Simulation summary

According to LDA, WRh3 (P63/mmc, no. 194) has an electronic DOS in a window of about ±0.2 eV centered on the Fermi energy of 0.726 states/eV per atom.